Simulation summary

BLYP run on hexagonal Na2ZrF6 (#189) (remark: doubtful) finished: orientationally averaged effective hole mass (harmonic average) = 6.035 m₀
DFT (PBEsol) run on tetragonal Cs2SrMgI2Br4 (#139) finished: orientationally averaged effective hole mass (harmonic average) = 1.096 m₀
MGGAC run on monoclinic Mg2Zn2CdS5 (#8) finished: orientationally averaged effective hole mass (harmonic average) = 0.742 m₀
DFT (r2SCAN) run on rhombohedral Rb2SnTeO6 (#146) (remark: doubtful) finished: orientationally averaged effective hole mass (harmonic average) = 6.319 m₀
DFT (r2SCAN) run on trigonal RbSnAs (#156) finished: orientationally averaged effective hole mass (harmonic average) = 0.336 m₀
DFT (PBEsol) run on CaIn2O4 (P21/m) finished: orientationally averaged effective hole mass (harmonic average) = 1.815 m₀, polycrystalline shear modulus in the Voigt-Reuss-Hill approximation = 38.73 GPa, modulus of elasticity (Hill average) = 103.0 GPa, ω_max(Γ) of the simulation cell = 571.4 cm⁻¹, Poisson's ratio from the Hill-averaged bulk and shear moduli = 0.330, polycrystalline longitudinal sound velocity = 5.211 km s⁻¹
DFT (LDA) run on MgCdSi2P4 (I-4) finished: orientationally averaged effective hole mass (harmonic average) = 0.347 m₀
DFT (LDA) run on cubic NaCaP (#216) (remark: doubtful) finished: orientationally averaged effective hole mass (harmonic average) = 3.453 m₀
MGGAC run on trigonal In4Ga2P3As3 (#156) finished: orientationally averaged effective hole mass (harmonic average) = 0.217 m₀
r²SCAN+D4 run on monoclinic RbKAuBi (#11) (remark: doubtful) finished: orientationally averaged effective hole mass (harmonic average) = 1.669 m₀
optB86b-vdW run on orthorhombic Sb2ZrO5 (#36) (remark: doubtful) finished: orientationally averaged effective hole mass (harmonic average) = 1.390 m₀
v2-sregTM run on tetragonal ScGe2NbO8 (#119) finished: orientationally averaged effective hole mass (harmonic average) = 2.899 m₀
DFT (r2SCAN) run on rhombohedral RbLaSeTe (#160) finished: orientationally averaged effective hole mass (harmonic average) = 0.626 m₀
DFT (r2SCAN) run on rhombohedral RbLi2PBr6 (#148) finished: orientationally averaged effective hole mass (harmonic average) = 2.912 m₀
DFT (r2SCAN) run on CsHF (C2/m) (remark: doubtful) finished: orientationally averaged effective hole mass (harmonic average) = 2.185 m₀
DFT (LDA) run on Li2IBr (I-42d) finished: orientationally averaged effective hole mass (harmonic average) = 1.318 m₀
mBEEF run on TiRhAs (F-43m) finished: orientationally averaged effective hole mass (harmonic average) = 0.558 m₀
r²SCAN+rVV10 run on LiSnP (P3m1) finished: orientationally averaged effective hole mass (harmonic average) = 0.421 m₀
r²SCAN+D4 run on monoclinic Te2SeSO8 (#8) finished: orientationally averaged effective hole mass (harmonic average) = 3.510 m₀
DFT (PBEsol) run on triclinic CdAlInSeTe3 (#1) finished: orientationally averaged effective hole mass (harmonic average) = 0.270 m₀, polycrystalline shear modulus in the Voigt-Reuss-Hill approximation = 16.22 GPa, modulus of elasticity (Hill average) = 41.02 GPa, ω_max(Γ) of the simulation cell = 336.6 cm⁻¹, alloy formation enthalpy from the P1 parent compounds CdAl2SeTe3 and CdIn2SeTe3 = -2.243 meV/atom, Poisson's ratio from the Hill-averaged bulk and shear moduli = 0.264
DFT (r2SCAN) run on cubic LiCuTe (#216) finished: orientationally averaged effective hole mass (harmonic average) = 0.300 m₀
DFT (PBEsol) run on rhombohedral Na4BaP2 (#166) finished: orientationally averaged effective hole mass (harmonic average) = 0.714 m₀, polycrystalline shear modulus in the Voigt-Reuss-Hill approximation = 19.03 GPa, modulus of elasticity (Hill average) = 47.37 GPa, C11 = 64.80 GPa, C12 = 22.81 GPa
DFT (r2SCAN) run on cubic LiZrIrSi (#216) finished: orientationally averaged effective hole mass (harmonic average) = 0.652 m₀
DFT (r2SCAN) run on orthorhombic Cd2SrS3 (#71) finished: orientationally averaged effective hole mass (harmonic average) = 0.492 m₀